Simulation summary

InGaZnO₄ in a low-density amorphous state at 5.53 g/cm³, O atom (bonded to 1 In, 1 Ga and 2 Zn; 2.44 Å from the defect) at an O vacancy (charge 0; the missing O was bonded to 2 In, 1 Ga and 1 Zn; nearest metals Ga at 1.4 Å, Zn at 1.6 Å, In at 2.5 Å, In at 2.9 Å and Ga at 3.1 Å); r2SCAN meta-GGA (remark: such values missed their lab check; a learned potential made the glass; the sign means little, as η is near 1); C_Q (e²qQ/h) of ¹⁷O: 2.61 MHz; quadrupole asymmetry parameter η: 0.96